First-principles data

1. Ru4Al3B2 [P4/mmm, no. 123], (210) facet, terminated by Al over Ru and, on the other side, terminated by Ru over Al: DFT (r2SCAN) mean surface energy 2.59 J/m², mean tensile surface stress averaged over directions 2.0 N/m
2. Sr6HfO8 [Fm-3m], (100) surface, ending in O over Sr4O2 and, on the other side, ending in Sr2HfO4 over O: DFT (r2SCAN) mean surface energy 0.66 J/m², filled surface states above valence top 0.41 eV, empty surface states below conduction bottom 0.76 eV, mean tensile surface stress averaged over directions 1.1 N/m
3. Y3Mg3RhCuZn [P-6], (10-10) surface, ending in Zn over Y and, on the other side, ending in Mg over MgCu: DFT (r2SCAN) mean surface energy 1.10 J/m², mean tensile surface stress averaged over directions 0.7 N/m
4. Nb6RuPd [Pm-3], (110) surface, ending in RuPd over 2 Nb and, on the other side, ending in 2 Nb over 2 Nb and 2 Nb: DFT (r2SCAN) mean surface energy 2.72 J/m², mean tensile surface stress averaged over directions 2.1 N/m
5. Sc3MgO [Pm-3m, no. 221], (100) facet, terminated by ScMg over Sc2O and, on the other side, terminated by Sc2O over ScMg: DFT (r2SCAN) mean surface energy 1.26 J/m², mean tensile surface stress averaged over directions 1.5 N/m
6. ScCuSi [P-62m, no. 189], (11-21) facet, terminated by CuSi over Sc and, on the other side, terminated by 2 Si over 2 Sc: DFT (r2SCAN) mean surface energy 1.61 J/m², mean tensile surface stress averaged over directions 0.9 N/m
7. PrPt4B [P6/mmm, no. 191], (0001) facet, terminated by 3 Pt over PrB2 and, on the other side, terminated by PrPt2 over 3 Pt: DFT (r2SCAN) mean surface energy 1.57 J/m², mean tensile surface stress averaged over directions 2.1 N/m
8. AgAu3Zn2 [Cmmm, no. 65], (110) facet, terminated by Ag over Au and, on the other side, terminated by Au over Zn, Au and Zn: DFT (r2SCAN) mean surface energy 0.95 J/m², mean tensile surface stress averaged over directions 1.7 N/m